Cu1 La1 Se2 (#194) by HSE06 -> heat of formation -1.45 eV per atom
Ir1 Nd1 P1 (#109) by r2SCAN -> heat of formation -1.31 eV per atom
SiSeS (Pm) by rev-vdW-DF2 (remark: doubtful: it relaxed to a cell whose proportions differ from the given one's by over 8%) -> heat of formation -0.55 eV per atom
CuTa3Nb2Ru6 (P4mm) by PBEsol -> heat of formation -0.23 eV per atom
C7H8O2S (P-1) by LDA (remark: doubtful: it includes the strain energy of another functional's geometry) -> heat of formation -0.28 eV per atom
Y4Ir3Au (P4/mmm) by LDA (remark: doubtful: it includes the strain energy of another functional's geometry) -> heat of formation -0.80 eV per atom
Ge1 Hf2 Ti1 (#63) by r2SCAN -> heat of formation -0.31 eV per atom
C2 Si5 (#160) by PET-OMat-S (machine-learned potential) (remark: doubtful: it relaxed to a cell whose proportions differ from the given one's by over 8%) -> heat of formation 0.26 eV per atom
Ge1 Ni1 O3 (#148) by HSE06 -> heat of formation -1.68 eV per atom
Ir6LiAl5 (Cmmm) by LDA (remark: doubtful: it includes the strain energy of another functional's geometry) -> heat of formation -0.90 eV per atom
Bi1 O2 Y2 (#139) by vdW-DF -> heat of formation -2.86 eV per atom
Cu3NbSeTe3 (R3m) by r2SCAN -> heat of formation -0.43 eV per atom
Ca1 O8 S2 Sr1 (#148) by PBEsol -> heat of formation -2.30 eV per atom
Ta3Ir4Ag (P4/mmm) by WC (remark: doubtful: it includes the strain energy of another functional's geometry) -> heat of formation -0.34 eV per atom
Ir1 Pt1 (#221) by PBEsol -> heat of formation 0.42 eV per atom
CdSb2 (Pa-3) by LDA (remark: doubtful: it includes the strain energy of another functional's geometry) -> heat of formation 0.18 eV per atom